Simulation summary

crystal	symmetry	system	functional	remark	result
amorphous-phase SiO2, θ(F) = 4.1 nm⁻²	-	etch step (*O)SiF3 + Cl2(g) → *OCl + SiClF3(g) (Cl2 breaking the last Si-O back bond; once the site has reacted with 1 HF), four-coordinate silicon site, initial bond distances 1.56, 1.56 and 1.57 Å to fluorine and 1.60 Å to oxygen, 1.45 nm² cell	r2SCAN+rVV10	one patch of a glass that a learned potential made; one site of one small amorphous model; the surface is metastable, as it has a lower form	Bader charge of the reacting O at the TS -1.34 e; Bader charge of the reacting Si at the TS 3.34 e
monoclinic HfO2	P21/c	(Li_i + Sn_Hf) complex, spin magnetic moments of 0 and 1 μB in charge states +1 and 0, respectively	hybrid DFT (HSE06)	one charge is never the lowest (negative U); the host also self-traps holes; such barriers missed their lab check, and real ones can be far lower	classical h⁺ capture barrier (CCD curve crossing, q_initial = 0) 2.47 eV